compound & space group & case & theory & result \\
\hline
Cs2Ni3S4 & Fddd & temperature: 600, bands: hse06, doping: 21 & r2SCAN's bands fitted to HSE06's (with spin-orbit coupling) & bandgap of the input band structure (HSE06 with spin-orbit coupling, negative if the bands overlap) 2.44 eV \\
NdGaSb2 & C222_1 & - & PBEsol, at 300 K with vibrations & atomic volume at room temperature with phonon contributions (PBEsol) 26.14 Å³ per atom \\
Al2SnAs2 & Pnma & temperature: 300 & PET-MAD, anharmonic (SCPH), static frequency at 300 K, on a structure that the potential relaxed and DFT didn't & static frequency of the lowest-lying zone-centre optic mode at room temperature by SCPH with a machine-learning interatomic potential 30 cm⁻¹ \\
LiPdH2 & P4/mmm & - & PBEsol & average volume per atom 7.7 Å³ per atom \\